α-cristobalite SiO2(101) with 4.9 single silanols per nm², band of the Si-O stretch of OH bonded to Si (mixed with the bend of OH bonded to Si; motion of the slab's own bonds; the higher in wavenumber of 2 such; 5 modes per cell) at the reacting site before the step B-O-H* + HfCl4 → B-O-HfCl3* + HCl (earlier: BCl3 binds at O-H and loses Cl as HCl, then H2O replaces the grafted group's Cl with OH, releasing HCl (twice)), 1.6 nm² cell / r2SCAN+rVV10 (remark: such values missed their lab check in r2SCAN+rVV10) / lowest harmonic frequency in the band 928 cm-1 / maximum harmonic wavenumber among the band's modes 1008 cm-1 / harmonic wavenumber for polarization perpendicular to the surface 949 cm-1 / infrared absorption wavenumber (harmonic approx., in-plane field) 955 cm-1
β-Si3N4(0001) with 6.0 OH and 6.0 NH per nm², band of the rock of CH3 bonded to N (the 2nd highest in wavenumber of 3 such; 3 modes per cell) at the reacting site after the step O-H* + Hf(NMe2)4 → O-Hf(NMe2)3* + HNMe2, 1.5 nm² cell / r2SCAN+rVV10 (remark: such values missed their lab check in r2SCAN+rVV10; the product may have lower forms) / lowest harmonic frequency in the band 1148 cm-1 / maximum harmonic wavenumber among the band's modes 1153 cm-1
hydroxylated m-HfO2(-111) surface (OH coverage: 2.3 nm⁻² terminal, 2.3 nm⁻² bridging), band of the skeletal bend at C bonded to three C and Ru (2 modes per cell) at the reacting site after the step O-H* + Ru(EtCp)(dmpd) → O-Ru(EtCp)* + Hdmpd (dmpd = 2,4-dimethylpentadienyl), cell area 1.3 nm² / r2SCAN+rVV10 (remark: such values missed their lab check in r2SCAN+rVV10; the product may have lower forms) / lowest harmonic frequency in the band 605 cm-1 / maximum harmonic wavenumber among the band's modes 628 cm-1
bare Mo(110) surface, band of the antisymmetric C-H stretch of CH3 bonded to N (2 modes per cell) at the reacting site before the step NMe2* → NMe* + CH3* (earlier: NMe2 is adsorbed alone), cell area 1.1 nm² / r2SCAN+rVV10 (remark: such values missed their lab check in r2SCAN+rVV10) / lowest harmonic frequency in the band 3024 cm-1 / maximum harmonic wavenumber among the band's modes 3029 cm-1